Simulation summary

At the LAK on r2SCAN geometries level, an O atom (neighbours Ga at 1.89 Å (which has 4 O), Ga at 2.08 Å (5 O), In at 2.27 Å (6 O), In at 2.31 Å (4 O); 2.75 Å from the defect) at an O vacancy holding one H (charge 0; as H on metal; the missing O was bonded to 1 In, 1 Ga and 1 Zn; nearest metals Ga at 1.8 Å, Zn at 2.1 Å, In at 2.5 Å, Zn at 2.7 Å and Zn at 3.2 Å) in amorphous InGaZnO4 (remark: a learned potential made the glass; it may ionize in a larger cell; this form is never the stable one in HSE06) shows an atomic s spin population ρ_s in the PAW sphere of 0.009 electrons and a p-projected spin density integrated over the atomic PAW sphere of 0.050 electrons. At the LAK on r2SCAN geometries level, a Zn atom (neighbours O at 1.94, 1.94 and 1.96 Å; nearest metal Zn at 2.57 Å; 1.88 Å from the defect) at an O vacancy (charge +1; the missing O was bonded to 1 In, 1 Ga and 2 Zn; nearest metals Zn at 1.9 Å, Zn at 1.9 Å, Ga at 2.0 Å, In at 2.4 Å and In at 3.3 Å) in amorphous In-Ga-Zn oxide (In:Ga:Zn = 2:3:1) (remark: a learned potential made the glass; the structure isn't a minimum in HSE06; this form is never the stable one in HSE06) shows an atomic s spin population ρ_s in the PAW sphere of 0.053 electrons, a p-projected spin density integrated over the atomic PAW sphere of 0.061 electrons and a d contribution to the atomic spin moment inside the PAW sphere of 0.008 electrons. At the DFT-r2SCAN level, an In atom (neighbours O at 2.07, 2.09, 2.11, 2.13 and 2.36 Å; nearest metal In at 3.26 Å; 1.96 Å from the defect) at an O vacancy holding one H (charge 0; as H on metal; the missing O was bonded to 4 In; nearest metals In at 1.9 Å, In at 2.0 Å, In at 2.4 Å, In at 3.8 Å and In at 3.8 Å) in a-In-Ga-O (cation ratio In:Ga = 3:1) (remark: a learned potential made the glass; it may ionize in a larger cell; this form is never the stable one in HSE06) shows an atomic s spin population ρ_s in the PAW sphere of 0.015 electrons, a p-projected spin density integrated over the atomic PAW sphere of 0.012 electrons and a d contribution to the atomic spin moment inside the PAW sphere of 0.006 electrons. According to LAK on r2SCAN geometries, an H atom (neighbours Zn at 1.61 Å (which has 3 O), Zn at 1.68 Å (3 O); nearest O at 2.61 and 2.89 Å) at an O vacancy holding one H (charge 0; as H on metal; the missing O was bonded to 1 Ga and 3 Zn; nearest metals Ga at 2.0 Å, Zn at 2.0 Å, Zn at 2.3 Å, Zn at 2.6 Å and Ga at 3.5 Å) in a-Ga-Zn-O (cation ratio Ga:Zn = 1:2) (remark: a learned potential made the glass; this form is never the stable one in HSE06) has an atomic s spin population ρ_s in the PAW sphere of 0.006 electrons. According to LAK on r2SCAN geometries, a Zn atom (neighbours O at 1.92, 1.97, 2.05 and 2.05 Å; H at 1.70 Å; nearest metal In at 2.91 Å; 1.7 Å from the defect) at interstitial H (charge 0; as H on metal; nearest metals Zn at 1.7 Å, Ga at 2.0 Å, Zn at 2.3 Å, Ga at 2.5 Å and Ga at 3.4 Å) in In-Ga-Zn oxide (amorphous, 1:1:2 metal atomic ratio) (remark: a learned potential made the glass; the structure isn't a minimum in HSE06; this form is never the stable one in HSE06) has an atomic s spin population ρ_s in the PAW sphere of -0.011 electrons, a p-projected spin density integrated over the atomic PAW sphere of -0.007 electrons and a d contribution to the atomic spin moment inside the PAW sphere of 0.088 electrons. At the DFT-r2SCAN level, a Ga atom (neighbours O at 1.81, 1.87 and 1.92 Å; nearest metal Zn at 2.79 Å; 2.84 Å from the defect) with the most spin in its sphere at an O vacancy holding one H (charge 0; as H on metal; the missing O was bonded to 2 Ga and 1 Zn; nearest metals Zn at 1.8 Å, Ga at 1.9 Å, Zn at 2.5 Å, Ga at 2.8 Å and Ga at 3.3 Å) in a-Ga-Zn-O (cation ratio Ga:Zn = 1:1) (remark: a learned potential made the glass; this form is never the stable one in HSE06) shows an atomic s spin population ρ_s in the PAW sphere of 0.134 electrons, a p-projected spin density integrated over the atomic PAW sphere of 0.117 electrons and a d contribution to the atomic spin moment inside the PAW sphere of 0.004 electrons. According to HSE06 on r2SCAN geometries, an In atom (neighbours O at 2.13, 2.14, 2.17, 2.22, 2.26 and 2.27 Å; nearest metal In at 3.14 Å; 3.04 Å from the defect) at interstitial H (charge 0; as H on metal; nearest metals Zn at 1.9 Å, Zn at 2.8 Å, Zn at 3.0 Å, In at 3.0 Å and In at 3.1 Å) in a-In-Zn-O (cation ratio In:Zn = 5:1) (remark: a learned potential made the glass; this form is never the stable one in HSE06) has an atomic s spin population ρ_s in the PAW sphere of -0.002 electrons, a p-projected spin density integrated over the atomic PAW sphere of -0.001 electrons and a d contribution to the atomic spin moment inside the PAW sphere of 0.000 electrons. At the LAK on r2SCAN geometries level, a Ga atom (neighbours O at 1.86, 1.89 and 1.94 Å; nearest metal In at 2.99 Å; 2.01 Å from the defect) with the most spin in its sphere at an O vacancy holding one H (charge 0; as H on metal; the missing O was bonded to 1 In and 2 Ga; nearest metals Ga at 1.8 Å, Ga at 2.0 Å, In at 2.1 Å, Ga at 3.6 Å and Ga at 3.6 Å) in amorphous In-Ga oxide (In:Ga = 1:5) (remark: a learned potential made the glass; it may ionize in a larger cell; this form is never the stable one in HSE06) shows an atomic s spin population ρ_s in the PAW sphere of 0.202 electrons, a p-projected spin density integrated over the atomic PAW sphere of 0.123 electrons and a d contribution to the atomic spin moment inside the PAW sphere of -0.003 electrons. At the HSE06 on r2SCAN geometries level, an In atom (neighbours O at 2.10, 2.13, 2.19, 2.27 and 2.45 Å; H at 1.99 Å; nearest metal Ga at 3.00 Å; 1.99 Å from the defect) at an O vacancy holding one H (charge 0; as H on metal; the missing O was bonded to 1 In and 2 Ga; nearest metals Ga at 1.6 Å, Ga at 1.9 Å, In at 2.5 Å, Zn at 3.3 Å and In at 3.5 Å) in amorphous In-Ga-Zn oxide (In:Ga:Zn = 1:3:2) (remark: a learned potential made the glass; it may ionize in a larger cell; this form is never the stable one in HSE06) shows an atomic s spin population ρ_s in the PAW sphere of 0.028 electrons, a p-projected spin density integrated over the atomic PAW sphere of 0.029 electrons and a d contribution to the atomic spin moment inside the PAW sphere of 0.008 electrons. According to LAK on r2SCAN geometries, a Ga atom (neighbours O at 1.81, 1.82, 1.84 and 1.92 Å; nearest metal Ga at 2.95 Å; 2.69 Å from the defect) at an O vacancy holding two H (charge +1; as unbonded H and H on metal; the missing O was bonded to 3 Ga; nearest metals Ga at 1.7 Å, Ga at 2.1 Å, Ga at 2.5 Å, Ga at 3.0 Å and Ga at 3.4 Å) in a-Ga-Zn-O (cation ratio Ga:Zn = 5:1) (remark: a learned potential made the glass; this form is never the stable one in HSE06) has an atomic s spin population ρ_s in the PAW sphere of -0.002 electrons, a p-projected spin density integrated over the atomic PAW sphere of -0.004 electrons and a d contribution to the atomic spin moment inside the PAW sphere of -0.001 electrons. At the HSE06 on r2SCAN geometries level, an H atom (neighbours Ga at 1.58 Å (which has 3 O); nearest O at 2.45 and 2.64 Å) at an O vacancy holding one H (charge 0; as H on metal; the missing O was bonded to 2 Ga and 1 Zn; nearest metals Ga at 1.6 Å, Zn at 2.1 Å, Ga at 2.3 Å, Ga at 3.1 Å and Zn at 3.1 Å) in amorphous In-Ga-Zn oxide (In:Ga:Zn = 1:2:1) (remark: a learned potential made the glass; this form is never the stable one in HSE06) shows an atomic s spin population ρ_s in the PAW sphere of 0.008 electrons. At the DFT-r2SCAN level, a Ga atom (neighbours O at 1.86, 1.87, 1.92, 1.92 and 2.23 Å; nearest metal Ga at 2.99 Å; 4.56 Å from the defect) at an O vacancy (charge +1; the missing O was bonded to 3 Ga; nearest metals Ga at 1.9 Å, Ga at 2.2 Å, Ga at 2.3 Å, Ga at 3.3 Å and Ga at 3.4 Å) in amorphous Ga2O3 (a-Ga2O3) (remark: a learned potential made the glass; this form is never the stable one in HSE06) shows an atomic s spin population ρ_s in the PAW sphere of 0.001 electrons, a p-projected spin density integrated over the atomic PAW sphere of 0.000 electrons and a d contribution to the atomic spin moment inside the PAW sphere of 0.000 electrons. At the LAK on r2SCAN geometries level, an O atom (neighbours Ga at 1.87 Å (which has 4 O), Zn at 1.97 Å (3 O), Zn at 2.02 Å (4 O), Zn at 2.10 Å (5 O); 2.85 Å from the defect) at an O vacancy (charge +1; the missing O was bonded to 1 In and 3 Zn; nearest metals Zn at 1.7 Å, Zn at 1.9 Å, In at 2.1 Å, Zn at 2.5 Å and Ga at 3.6 Å) in In-Ga-Zn oxide (amorphous, 1:1:4 metal atomic ratio) (remark: a learned potential made the glass; it may ionize in a larger cell; this form is never the stable one in HSE06) shows an atomic s spin population ρ_s in the PAW sphere of 0.005 electrons and a p-projected spin density integrated over the atomic PAW sphere of 0.043 electrons. At the HSE06 on r2SCAN geometries level, an In atom (neighbours O at 2.07, 2.12, 2.15, 2.20 and 2.34 Å; nearest metal Ga at 2.93 Å; 2.23 Å from the defect) at an O vacancy (charge +1; the missing O was bonded to 3 In and 1 Ga; nearest metals In at 2.1 Å, In at 2.2 Å, In at 2.5 Å, Ga at 3.2 Å and Ga at 3.2 Å) in a-In-Ga-O (cation ratio In:Ga = 1:1) (remark: a learned potential made the glass; this form is never the stable one in HSE06) shows an atomic s spin population ρ_s in the PAW sphere of 0.030 electrons, a p-projected spin density integrated over the atomic PAW sphere of 0.021 electrons and a d contribution to the atomic spin moment inside the PAW sphere of 0.007 electrons. According to HSE06 on r2SCAN geometries, a Zn atom (neighbours O at 1.85, 1.91 and 2.02 Å; H at 1.76 Å; nearest metal Zn at 2.85 Å; 1.76 Å from the defect) at interstitial H (charge 0; as H on metal; nearest metals Zn at 1.8 Å, Zn at 1.8 Å, Ga at 2.4 Å, Ga at 2.7 Å and Zn at 3.0 Å) in amorphous In-Ga-Zn oxide (In:Ga:Zn = 1:3:6) (remark: a learned potential made the glass; the structure isn't a minimum in HSE06; this form is never the stable one in HSE06) has an atomic s spin population ρ_s in the PAW sphere of -0.011 electrons, a p-projected spin density integrated over the atomic PAW sphere of 0.016 electrons and a d contribution to the atomic spin moment inside the PAW sphere of 0.052 electrons. At the LAK on r2SCAN geometries level, an H atom (neighbours Ga at 1.78 Å (which has 2 O), Zn at 1.80 Å (3 O), In at 2.23 Å (5 O); nearest O at 2.67 and 2.79 Å) at an O vacancy holding one H (charge 0; as H on metal; the missing O was bonded to 1 In, 1 Ga and 1 Zn; nearest metals Zn at 2.0 Å, Ga at 2.2 Å, In at 2.2 Å, Ga at 3.0 Å and Zn at 3.5 Å) in amorphous In-Ga-Zn oxide (In:Ga:Zn = 2:1:1) (remark: a learned potential made the glass; the structure isn't a minimum in HSE06; it may ionize in a larger cell; this form is never the stable one in HSE06) shows an atomic s spin population ρ_s in the PAW sphere of 0.019 electrons.